DFT results

- cubic O3Y2 (Ia-3), nitrogen atom occupying an oxygen lattice site (N(O)), charge 0, spin 1/2, about C1 symmetry, nucleus: Y with 5 O at 2.26 to 2.32 Å and 1 N at 2.29 Å, 2.29 Å from the atom with the most spin: PBEsol on HSE06 geometries (remark: the isotropic part lacks core polarization) A_iso(⁸⁹Y) 7.46 MHz, Y-89 axial HFCC b (A∥ = a_iso + 2b) -0.09 MHz